{"compound": "the gas-phase dissociation Al(NEt2) → Al + NEt2", "method": "r²SCAN-D4//ωB97X-D3(BJ)", "remark": "not checked against measurements", "bond dissociation energy D_0 [eV]": 3.48}
{"compound": "ZnInGaO4", "space_group": "R3m", "system": "interstitial Ag, in the growth that favours it most, with chemical potentials relative to the elements of 0 eV for Ag", "method": "r²SCAN with HSE06 band edges + a hydrogenic model with r²SCAN's band mass", "remark": "a lower state may be missing; not checked against measurements", "defect formation energy at the valence band maximum (q = 0) [eV]": 4.20}
{"compound": "a 5-layer stack of MoS2 in AbA BcB AbA BcB AbA stacking", "system": "sites lettered from the bottom, anions in capitals", "method": "DFT-LDA", "remark": "not checked against measurements; the LDA lacks long-range dispersion", "interlayer binding energy per unit area per interface [meV/Å^2]": 12.59}
{"compound": "OH-terminated amorphous SiO2 (4.1 OH nm⁻²)", "system": "N atom (in C5H15N2Si; bonded to 2 C and Si; accepting an H bond from O) of the adsorbed product of the step O-H* + SiMe2(NMe2)2 → O-SiMe(NMe2)2* + CH4, coverage 0.69 × 10¹⁴ cm⁻²", "method": "PBEsol ΔSCF on r²SCAN+rVV10 geometries", "remark": "not checked against measurements; one small patch, and a learned potential made the glass; the surface is metastable, as it has a lower form; the product may have lower forms", "ΔBE(N 1s) relative to N bonded to 2 C and 1 Si in Me2Si(NMe2)2(g) [eV]": 0.73}